Computed values

[r²SCAN+rVV10] NiAl(110) on Al2O3(100) (β-gallia structure): spacing = 2.41 Å
[DFT-r2SCAN] largely disordered W3La on amorphous HfO2 with 2 O/nm² between them (remark: a learned potential made the glass): work function of the parted electrode = 2.784 eV, unrelaxed work of separation = 3.367 J/m²
[r²SCAN+rVV10 with HSE06 band edges] tetragonal Ba3SiO5(112) on a cubic CdSe(110) substrate: valence offset (film less substrate) = 0.45 eV, conduction offset (film less substrate) = 3.99 eV
[r²SCAN+rVV10 with HSE06 band edges] α-CdP2(100) on a tetragonal SnO(001) substrate: valence offset (film less substrate) = -0.32 eV, conduction offset (film less substrate) = 1.55 eV
[r²SCAN+rVV10] tetragonal XeF2(101) covered by tetragonal SrO2(001): work of separation = 0.41 J/m², shortest distance across = 2.59 Å, interface dipole = -0.44 eV
[r²SCAN+rVV10] MAX-phase Zr2InN(0001) covered by L21 Co2FeAl(100): work of separation = 4.93 J/m², shortest distance across = 2.50 Å, contact potential = -0.40 eV
[r²SCAN+rVV10] P63/mmc MnAs(10-10) on Fm-3m MgO(100) (remark: this method failed a lab check: work of separation): work of separation = 0.36 J/m²
[r²SCAN+rVV10] cubic Rb2Se(111) covered by orthorhombic MoP2(010): shortest distance across = 3.35 Å, interface dipole = 2.01 eV
[DFT-r2SCAN] largely disordered Ba3Ir deposited on a-ZrO2, with 2 O/nm² at the interface (remark: a learned potential made the glass): work function of the parted electrode = 2.452 eV, unrelaxed work of separation = 2.924 J/m²
[HSE06 with spin–orbit coupling] AlxGa1−xAs (x = 0.5625)/InxGa1−xP (x = 0.625) heterostructure, coherently strained to (001)-oriented GaAs: electron barrier from the first layer into the second = -0.333 eV, hole barrier from the first layer into the second = 0.122 eV, calculated first layer's gap = 1.956 eV, calculated second layer's gap = 1.745 eV
[r²SCAN with HSE06 band edges] NbGe2 on Ga2AsSb(001) (remark: this method failed a lab check: a barrier's change between two contacts on one III–V crystal; this method failed a lab check: a barrier's change between two nitrides or other such compounds on Si or Ge): electron barrier = 0.05 eV, hole barrier = 0.37 eV
[r²SCAN+rVV10] CsCl-type SmRh(110) covered by tetragonal Zr3Te(110): work of separation = 3.11 J/m², shortest distance across = 2.50 Å, contact potential = 0.03 eV